compound; symmetry; theory; ρ [g/cm^3]; mean nearest-neighbor separation [Å]; unit-cell parameter a [Å]; cell parameter along the c axis [Å]; mean Nb-site bond distance (CN = 4) [Å]
Ta2NbSi2; P4/mbm; r2SCAN; 10.79; 2.534; 6.699; 3.503; 2.637